Calculated properties

When a neutral interstitial N atom (Nᵢ) in CaY₈ [I4/mmm, No. 139] (27-atom cell, Y-rich) is calculated with hybrid DFT (HSE06) (remark: doubtful: it includes the strain energy of another functional's geometry), the formation energy E_f is -3.30 eV.

We ran DFT (r2SCAN) on a neutral interstitial Cu atom (Cuᵢ) in barium metaniobate [C2/m, No. 12] (27-atom cell) and found that its total spin magnetic moment of the cell is 1 Bohr magnetons and its maximum spin magnetic moment on a single atom is 0.263 Bohr magnetons.

We ran SevenNet-l3i5 (machine-learned potential) on Ca3Ir4Sn4 [I-43m] and found that its bulk modulus B is 95 GPa.

When CsCdTlCl6 [P312] is calculated with DFT (PBEsol), the formation energy from the elements is -1.21 eV per atom.

We ran DFT (PBEsol) on the (101) surface of Zr5AlPb2 [I4/mcm] (4.9 Å film) and found that its specific surface energy is 1.60 J m-2.

We ran MACE-MPA-0 (machine-learned potential) on a neutral O vacancy (V_{O}) (3-fold site) in BaCaO₈Ru₂ [R3̄, No. 148] (36-atom cell, from the pure elements) and found that its formation energy E_f is 2.25 eV.

When a Zr substitutional on Hf (Zr_{Hf}) in HfPtSr [P4/nmm, No. 129] (1 in 8) is calculated with DFT (r2SCAN), the substitutional energy is 0.02 eV.

We ran DFT (PBEsol) on BaO₈SrW₂ [I4̄m2, No. 119] and found that its electron effective mass is 1.06 m0.

When BaFeRhP2 [I-4m2] is calculated with hybrid DFT (HSE06), the calculated band gap E_g is 0.00 eV.

When a neutral interstitial B atom (Bᵢ) in PdRh₈ [I4/mmm, No. 139] (27-atom cell) is calculated with r2SCAN-L, the DOS within ~0.4 eV of E_F is 1.468 states/eV per atom.

When Au₄CeZn₂ (1 0 0) [I4/mmm, No. 139] (10.4 Å film) is calculated with DFT (PBEsol), the spin polarisation in the vicinity of the Fermi level is 80.59 % and the maximum spin magnetic moment on a single atom is 0.854 Bohr magnetons.

We ran PET-OMat-S (machine-learned potential) on Bi₂Cd₃K₂Na₂Sb₂Zn [Cm, No. 8] and found that its bulk modulus B is 19 GPa.

We ran DFT (r2SCAN) on Co₇Ni₂ (101̄1) [P3̄1m, No. 162] (9.4 Å film) and found that its total magnetic moment per atom is 1.63 μ_B/atom.

When SrZn₃ [C2/m, No. 12] is calculated with r2SCAN+rVV10, the atomic volume is 19.9 A^3/atom.

We ran vdW-DF3-opt2 on Au₄Pt₅ (1 1 0) [I4/mmm, No. 139] (12.0 Å film) (remark: doubtful: it includes the strain energy of another functional's geometry) and found that its specific surface energy is 1.65 J m-2.

We ran hybrid DFT (HSE06) on a neutral Pd self-interstitial (Pdᵢ) in Ca₂Pd₉Sb₄ [P3̄m1, No. 164] (45-atom cell) and found that its DOS within ~0.4 eV of E_F is 0.367 states/eV per atom.

We ran PET-MAD-S 1.6 (machine-learned potential) on a neutral Si vacancy (V_{Si}) (site 2 of 11) in Ge₃Si₁₁ [Cm, No. 8] (28-atom cell, Si-rich) and found that its formation energy E_f is 3.94 eV.

We ran hybrid DFT (HSE06) on a (11-20) film of La2Rh (about 8 Å thick, with Y for the outermost La) and found that its DOS within ~0.2 eV of E_F is 0.902 states/eV per atom.

When Y5P4S [I4/m] is calculated with DFT (LDA), the DOS within ~0.2 eV of E_F is 0.183 states/eV per atom.

We ran OFR2 on a neutral Ta-on-Co antisite defect (Ta_{Co}) in CoRuTaZn [F4̄3m, No. 216] (32-atom cell) and found that its DOS within ~0.4 eV of E_F is 0.432 states/eV per atom.

We ran PET-OMat-S (machine-learned potential) on AsNi₃S (1 1 0) [Pmc2₁, No. 26] (9.5 Å film) and found that its specific surface energy is 0.84 J m-2.

We ran SCAN+rVV10 on Ba₂Li₂PSb (112̄0) [P6̄m2, No. 187] (7.0 Å film) (remark: doubtful: it includes the strain energy of another functional's geometry) and found that its specific surface energy is 0.80 J m-2.

When N₄NbW₂Zr (112̄0) [P6̄m2, No. 187] (4.4 Å film) is calculated with DFT (r2SCAN), the specific surface energy is 2.07 J m-2.

We ran DFT (PBEsol) on a neutral Pt vacancy (V_{Pt}) in Al₃La₂Pt [R3̄m, No. 166] (24-atom cell) and found that its DOS within ~0.4 eV of E_F is 0.597 states/eV per atom.